Computed values

compound  symmetry  case  method  formation energy E_f [eV]
Sc3In3AlN7  Cm, no. 8  neutral N vacancy defect (Vac_N) (next to 2 Al, 3 In and 1 Sc), 28-site supercell, all Δμ = 0 relative to the elemental phases  DFT-PBEsol  2.49